## SnF4(001), reaction Sn* + F* + CH3OH(g) → Sn(OCH3)* + HF(g) at a top Sn atom (originally bonded to 6 F), 1.65 nm² cell
r2SCAN+rVV10 results
remark: not checked against measurements
reaction energy for uptake of the ligand: 0.06 eV